(0 0 1)-oriented ThCo2Si2 surface (No. 139) | r²SCAN (remark: on the Th side of (001), nearest to Si and Th) | final-state energy for CH4 dissociation onto adjacent sites (r2SCAN): 0.16 eV
(0001)-oriented Sc3Zr2Sn3 surface (No. 193) | r²SCAN (remark: on (0001), C next to Zr, H to Sc and Zr) | final-state energy for CH4 dissociation onto adjacent sites (r2SCAN): -0.67 eV
(0 0 1)-oriented La2Rh2In surface (No. 127) | r²SCAN (remark: on (001), nearest to La and Rh) | final-state energy for CH4 dissociation onto adjacent sites (r2SCAN): 0.44 eV
(1 3 1)-oriented SmCoGe2 surface (No. 63) | r²SCAN (remark: on (131), nearest to Co) | final-state energy for CH4 dissociation onto adjacent sites (r2SCAN): -0.05 eV
Ta2Ga5Al (P-4m2), (112) surface | r²SCAN (remark: on (112), C next to Ta, H to Ga and Ta) | final-state energy for CH4 dissociation onto adjacent sites (r2SCAN): 0.00 eV
(1 3 0)-oriented CdSc2O4 surface (No. 63) | r²SCAN (remark: on (130), C next to Cd, H to O) | final-state energy for CH4 dissociation onto adjacent sites (r2SCAN): 0.11 eV
SrO (strontium oxide) (No. 194), (10-10) surface plane | r²SCAN (remark: on (10−10), C next to Sr, H to O) | final-state energy for CH4 dissociation onto adjacent sites (r2SCAN): 0.03 eV
(1 1 1)-oriented Sr2Ga3Ge surface (No. 69) | r²SCAN (remark: on (111), C next to Ga and Sr, H to Ga) | final-state energy for CH4 dissociation onto adjacent sites (r2SCAN): 0.36 eV
(1 1 0)-oriented Li3IrPd4Cd4In4 surface (No. 225) | r²SCAN (remark: on the LiIrPd2Cd2In2 side of (110), next to Ir) | final-state energy for CH4 dissociation onto adjacent sites (r2SCAN): -0.07 eV
(1 0 1)-oriented Sc2Pt2In surface (No. 136) | r²SCAN (remark: on (101), nearest to Pt) | final-state energy for CH4 dissociation onto adjacent sites (r2SCAN): 0.23 eV